Calculated properties

Formula; Symmetry; System; Functional; Remark; Result; experiment
HfTiFe3Sb2; Cm; Cm order; PBEsol; -; "hole effective mass mh* harmonically averaged over directions 0.623 m_0; total-energy difference E − E(ordered R3m) 10.68 meV per atom"; -
W2B; I4/mcm; -1.5% uniaxial strain along [001]; LDA; -; DOS within ~0.2 eV of EF 0.601 states/eV per atom; -
tetragonal RuMnLaP₂; I4̄m2, No. 119; -; PBEsol; -; DOS within ~0.4 eV of EF 0.653 states/eV per atom; -
hexagonal PbTiScN; P6₃mc, No. 186; -; HSE06; -; calculated electronic band gap 0.00 eV; -
trigonal CrSnInCl₆; P3, No. 143; -; rVV10; -; "polycrystalline shear modulus in the Voigt-Reuss-Hill approximation 7.46 GPa; Hill Young's modulus EH 19.98 GPa; C11 49.65 GPa; C12 25.48 GPa; C13 9.32 GPa; C33 22.17 GPa"; -
hexagonal ordered Hf₂Te₀.₅S₀.₅; P6̄m2, No. 187; P6̄m2 ordering, 0% unlike pairs; r²SCAN+SOC; -; DOS within ~0.4 eV of EF 0.393 states/eV per atom; -
triclinic C₆H₂₈N₆S₆Ge₂; P1̄, No. 2; constrained to the C₆H₂₈N₆S₆Sn₂ lattice; r2SCAN; "doubtful: the cell isn't fully relaxed; without LO-TO splitting"; top zone-centre optical mode 3427 1/cm; -
trigonal Ta₂Na₂Se₃S; P3m1, No. 156; (0001) in-plane biaxial strain of +2%; MGGAC; -; hole effective mass mh* harmonically averaged over directions 0.607 m_0; -
tetragonal NiSr₂O₂ClI; I4mm, No. 107; -; PBEsol; -; "DOS within ~0.2 eV of EF 0.410 states/eV per atom; spin polarisation of the electronic states near the Fermi level -56.96 %; largest local magnetic moment (spin contribution) 0.554 μB"; -
rhombohedral Nb₂Sr₃O₈; R3̄m, No. 166; -; r2SCAN; -; "lattice parameter a 5.929 Å; c-axis lattice parameter 20.14 Å; ρ_calc 4.686 g/cm3; average nearest-neighbor distance 1.988 Å"; -
Pt4AsN7; R3; -; PBEsol; -; hole effective mass mh* harmonically averaged over directions 0.863 m_0; -
SbP3; R3; -; HSEsol; -; calculated electronic band gap 1.31 eV; -
MgAg2ZrSe4; I-4; -; HSE06; -; "ρ_calc 4.846 g/cm3; average nearest-neighbor distance 2.581 Å; lattice parameter a 6.096 Å; c-axis lattice parameter 11.94 Å; avg. NN distance at the Zr site (4 neighbors) 2.540 Å"; -
rhombohedral Al₅Ni₂Co₂Ir; R3m, No. 160; -; HSE06; -; net magnetic moment μ 0.28 μB/atom; -
RuMo4Ni; P3m1; -; SevenNet-0 (machine-learned potential); -; lowest zone-center optical phonon frequency (negative if imaginary) -31.30 1/cm; -
rutile-type ZrO₂; -; -; N12; -; energy difference ΔE with respect to the Pbcn phase 19.86 meV per atom; -
GaAl2As3; P3m1; +3.6% biaxial strain in the (0001) plane, other dimensions held; r²SCAN+D3(BJ); -; calculated minimum direct band gap 1.004 eV; -
tetragonal Al₅AgCu₄; P4/mmm, No. 123; -; PBEsol+D3(BJ); -; DOS within ~0.2 eV of EF 0.324 states/eV per atom; -
tetragonal Nb₃TaCs₄N₈; P4̄, No. 81; -; LAK; -; calculated minimum direct band gap 2.358 eV; -
Ba2Cu2Cr2TeS5; Pm; -; PBEsol+DMFT; -; "maximum PM-phase persistent d-shell moment 3.219 μB; largest instantaneous d-electron local moment 3.414 μB"; -
hexagonal BiPd₂Te; P6̄m2, No. 187; -; r2SCAN; -; "lattice parameter a 4.247 Å; c-axis lattice parameter 5.687 Å; ρ_calc 10.27 g/cm3; average nearest-neighbor distance 2.833 Å"; -
hexagonal Zn₂Cs₂AsP; P6̄m2, No. 187; -; SevenNet-0 (machine-learned potential); -; average volume per atom 30.2 Å^3/atom; -
monoclinic Sn₇Si₅; Pm, No. 6; -; SCAN; -; ΔEf 0.17 eV/atom; -
ilmenite-type TiNiO₃; -; -; HSE06; -; "lattice parameter a 5.026 Å; c-axis lattice parameter 13.79 Å; ρ_calc 5.102 g/cm3; average nearest-neighbor distance 1.898 Å; shortest Ti nearest-neighbour distance 1.860 Å; longest Ti–neighbour distance in the first coordination sphere 2.091 Å"; a = 5.03, c = 13.79 Å, density 5.08 g/cm³